First-principles data

DFT-r2SCAN gives Zr<sub>4</sub>AuSnC<sub>2</sub> in P-6m2 a phonon contribution to the basal-plane electrical resistivity at room temperature of 44.49 uOhm cm, a c-axis resistivity due to electron-phonon scattering at room temperature of 131.2 uOhm cm, an electron-phonon coupling strength λ of 0.813 and an electron mean free path at room temperature of 3.264 nm.
DFT-PBEsol gives TiNi<sub>4</sub>Al<sub>5</sub> in P4/mmm (in the CoNi<sub>4</sub>Al<sub>5</sub> lattice) a phonon contribution to the basal-plane electrical resistivity at room temperature of 9.437 uOhm cm, a c-axis resistivity due to electron-phonon scattering at room temperature of 20.22 uOhm cm, an electron-phonon coupling strength λ of 0.264 and an electron mean free path at room temperature of 11.37 nm.
DFT-r2SCAN predicts that Ni<sub>2</sub>GaZn in P6<sub>3</sub>/mmc has a phonon contribution to the basal-plane electrical resistivity at room temperature of 9.298 uOhm cm, a c-axis resistivity due to electron-phonon scattering at room temperature of 15.85 uOhm cm, an electron-phonon coupling strength λ of 0.352 and an electron mean free path at room temperature of 8.314 nm.
DFT-r2SCAN predicts that IrAlO<sub>4</sub> in I4<sub>1</sub>md (remark: doubtful) has a phonon contribution to the basal-plane electrical resistivity at room temperature of 26.75 uOhm cm, a c-axis resistivity due to electron-phonon scattering at room temperature of 60.45 uOhm cm, an electron-phonon coupling strength λ of 0.128 and an electron mean free path at room temperature of 11.76 nm.
DFT-PBEsol gives Zr<sub>2</sub>ZnN in P6<sub>3</sub>/mmc a phonon contribution to the basal-plane electrical resistivity at room temperature of 34.07 uOhm cm, a c-axis resistivity due to electron-phonon scattering at room temperature of 69.37 uOhm cm, an electron-phonon coupling strength λ of 0.624 and an electron mean free path at room temperature of 4.982 nm.
DFT-r2SCAN predicts that Ti2Ge in P4/nmm has a phonon contribution to the basal-plane electrical resistivity at room temperature of 31.60 uOhm cm, a c-axis resistivity due to electron-phonon scattering at room temperature of 106.6 uOhm cm, an electron-phonon coupling strength λ of 0.483 and an electron mean free path at room temperature of 3.260 nm.
DFT-r2SCAN gives YLiAu<sub>4</sub> in R3m (in the YPdAu<sub>4</sub> lattice) a phonon contribution to the basal-plane electrical resistivity at room temperature of 74.36 uOhm cm, a c-axis resistivity due to electron-phonon scattering at room temperature of 135.0 uOhm cm, an electron-phonon coupling strength λ of 0.678 and an electron mean free path at room temperature of 3.340 nm.
DFT-PBEsol gives WAl in P4/nmm a phonon contribution to the basal-plane electrical resistivity at room temperature of 11.90 uOhm cm, a c-axis resistivity due to electron-phonon scattering at room temperature of 30.06 uOhm cm, an electron-phonon coupling strength λ of 0.290 and an electron mean free path at room temperature of 9.955 nm.
DFT-r2SCAN gives Sc<sub>2</sub>NiAl<sub>8</sub> in P4/mmm a phonon contribution to the basal-plane electrical resistivity at room temperature of 7.545 uOhm cm, a c-axis resistivity due to electron-phonon scattering at room temperature of 23.98 uOhm cm, an electron-phonon coupling strength λ of 0.207 and an electron mean free path at room temperature of 16.43 nm.
DFT-PBEsol predicts that Sc<sub>3</sub>S<sub>2</sub> in R-3m (ε_[0001] = -1.2%, uniaxial) has a phonon contribution to the basal-plane electrical resistivity at room temperature of 111.8 uOhm cm, a c-axis resistivity due to electron-phonon scattering at room temperature of 69.26 uOhm cm, an electron-phonon coupling strength λ of 0.402 and an electron mean free path at room temperature of 2.503 nm.
DFT-r2SCAN gives Sc<sub>3</sub>HfSn<sub>2</sub>C<sub>2</sub> in P3m1 a phonon contribution to the basal-plane electrical resistivity at room temperature of 16.40 uOhm cm, a c-axis resistivity due to electron-phonon scattering at room temperature of 368.4 uOhm cm, an electron-phonon coupling strength λ of 0.334 and an electron mean free path at room temperature of 8.332 nm.
DFT-r2SCAN predicts that Ni2CuZn4 in I4/mmm has a phonon contribution to the basal-plane electrical resistivity at room temperature of 8.468 uOhm cm, a c-axis resistivity due to electron-phonon scattering at room temperature of 16.72 uOhm cm, an electron-phonon coupling strength λ of 0.287 and an electron mean free path at room temperature of 11.50 nm.